Calculated properties

A two-dimensional crystal of Bi₂SSeTe (space group R3m) (number of layers: 1) was studied in PBE+D3(BJ), where its average nearest-neighbor distance equals 2.938 Å, its distance between the outermost atomic planes equals 6.963 Å and its lattice parameter a equals 4.145 Å. A 2D slab of beta-Nb$_{3}$Br$_{8}$ (1L) was studied in PBE+D3(BJ), where its vacuum work function equals 4.38 eV. Within DFT (PBEsol), the (001) surface plane of orthorhombic Cs$_{2}$O (space group Pnnm) (slab thickness = 8.4 Å) is found to have an average nearest-neighbor distance of 2.729 Å, a vertical distance between the film's topmost and bottommost nuclei of 7.714 Å and a separation of the closest pair of atoms of 2.725 Å. Within PBE+D3(BJ), the neutral O vacancy (site 4 of 4) in rhombohedral Zn$_{2}$MgO$_{3}$ (space group R3) (supercell size: 24 atoms, reference: pure elements) (remark: doubtful: it includes the strain energy of another functional's geometry) is found to have a ΔE$_{f}$ of 3.57 eV. The (11-20) surface of wurtzite CdS (space group P63mc) (10.3 Å film) was studied in DFT (PBEsol), where its electron affinity (EA) equals 4.33 eV. In the lab, CdS (P63mc) shows an electron affinity of 4.5 eV (approximate value). The (010) surface plane of monoclinic WNbGe$_{2}$Si$_{2}$ (space group Cm) (slab thickness = 8.2 Å) was studied in r2SCAN+rVV10 (remark: doubtful: it includes the strain energy of another functional's geometry), where its surface energy σ equals 2.59 J m⁻². A 2D slab of B$_{6}$C$_{3}$Se$_{2}$S was studied in DFT-LDA (remark: doubtful), where its electron affinity (EA) equals 4.01 eV. Within DFT (PBE), Mn substituting for Ti in TiNb2CN2 (space group P-3m1) (1 in 4) is found to have a lattice parameter a of 3.111 Å, a unit cell dimension c of 7.609 Å, an average bond length at the dopant site (6 nearest neighbors) of 2.195 Å and a relative variation of the volume per atom of 0.441 %. Within DFT (PBEsol), the (0001) surface plane of ilmenite-type SnZnO$_{3}$ (space group R-3) (slab thickness = 19.1 Å) (remark: doubtful: it includes the strain energy of another functional's geometry) is found to have a surface energy σ of 0.50 J m⁻². Within DFT (PBE), the (001) surface plane of monoclinic Ga$_{2}$O$_{3}$ (slab thickness = 22.9 Å) is found to have a valence band maximum below the vacuum level of 6.77 eV. The (11-20) surface plane of rhombohedral ordered PbS$_{0.5}$Se$_{0.5}$ (space group R-3m) (slab thickness = 8.6 Å) was studied in DFT (PBE), where its surface energy σ equals 0.24 J m⁻². monoclinic H$_{2}$YGaO$_{4}$ (space group Pm) was studied in DFT (PBE), where its mass per unit volume equals 4.675 g cm⁻³, its average nearest-neighbor distance equals 1.438 Å, its lattice parameter a equals 4.683 Å, its b-axis length equals 3.285 Å, its unit cell dimension c equals 5.189 Å and its conventional-cell β equals 91.60 °.